Task: estimate the PBE+U result for orthorhombic KNb2VO7 in Pmc21.
Answer: formation energy from the elements -2.79 eV per atom

Task: estimate the GGA-PBEsol result for orthorhombic ordered In0.75Ga0.25P0.75As0.25 in Amm2.
Answer: formation energy from the elements -0.24 eV per atom

Task: estimate the vdW-DF-cx result for trigonal TiPd4Te6Se4 in P3m1.
Answer: formation energy from the elements -0.37 eV per atom

Q: What does rev-vdW-DF2 give for trigonal Hf2ZrSSe5 in P3m1 (remark: doubtful: it includes the strain energy of another functional's geometry)?
A: The formation energy from the elements is -1.45 eV per atom.

Task: estimate the PET-OMat-S (machine-learned potential) result for trigonal NaGaSSe in P3m1 (remark: doubtful: it includes the strain energy of another functional's geometry).
Answer: formation energy from the elements -0.24 eV per atom

Task: estimate the DFT-LDA result for tetragonal copper(II) iodide in P4/mmm (remark: doubtful: it includes the strain energy of another functional's geometry).
Answer: formation energy from the elements -0.15 eV per atom

Task: estimate the MACE-MPA-0 (machine-learned potential) result for orthorhombic Sn4Ge3Pb3 in Imm2.
Answer: formation energy from the elements 0.17 eV per atom

Task: estimate the GGA-PBE result for hexagonal germanium carbide in P-6m2.
Answer: formation energy from the elements 1.54 eV per atom

Task: estimate the GGA-PBEsol result for cubic ordered In0.75Ga0.25Sb in P-43m.
Answer: formation energy from the elements -0.08 eV per atom

Task: estimate the MACE-MPA-0 (machine-learned potential) result for CuZr in Cm.
Answer: formation energy from the elements -0.14 eV per atom

Q: What does GGA-PBE give for monoclinic ordered Ta0.5Nb0.5W in C2/m (C2/m site ordering, fraction of unlike pairs = 67%)?
A: The formation energy from the elements is -0.06 eV per atom.

Task: estimate the r²SCAN result for trigonal TiMoN2 in P3m1 (remark: doubtful: it includes the strain energy of another functional's geometry).
Answer: formation energy from the elements -0.94 eV per atom

Task: estimate the rSCAN result for WRu2 in Fd-3m (remark: doubtful: it includes the strain energy of another functional's geometry).
Answer: formation energy from the elements 0.40 eV per atom

Task: estimate the GGA-PBE result for orthorhombic Fe3Co5 in Pmm2.
Answer: formation energy from the elements 0.03 eV per atom

Q: What does rev-vdW-DF2 give for rhombohedral ScHO2 in R-3m?
A: The formation energy from the elements is -2.72 eV per atom.
Experiment gives ScHO2 (orthorhombic) a formation enthalpy of -1093.3 kJ/mol (298 K).

Q: What does PBE+U give for GdMn2F8 in I-42m?
A: The formation energy from the elements is -3.37 eV per atom.

Task: estimate the vdW-DF-cx result for hexagonal NbMo3Te8 in P-6m2 (remark: doubtful: it includes the strain energy of another functional's geometry).
Answer: formation energy from the elements -0.30 eV per atom

Q: What does GGA-PBE give for orthorhombic SnCSi2O8 in Pmmm?
A: The formation energy from the elements is -1.29 eV per atom.

Task: estimate the PBE+D3(BJ) result for hexagonal TaReS4 in P-6m2.
Answer: formation energy from the elements -0.81 eV per atom

Task: estimate the r²SCAN result for AgCaLaTeO6 in F-43m.
Answer: formation energy from the elements -1.90 eV per atom

Task: estimate the SevenNet-0 (machine-learned potential) result for orthorhombic MgSn2O4 in Imma.
Answer: formation energy from the elements -1.77 eV per atom

Task: estimate the PBE+U result for monoclinic EuGa2P2 in P2/m.
Answer: formation energy from the elements -0.68 eV per atom

Task: estimate the r²SCAN result for Pb3SnS2Se2 in Pmmm.
Answer: formation energy from the elements -0.60 eV per atom

Task: estimate the DFT-LDA result for tetragonal MgSn3O4 in I4mm (remark: doubtful: it includes the strain energy of another functional's geometry).
Answer: formation energy from the elements -1.76 eV per atom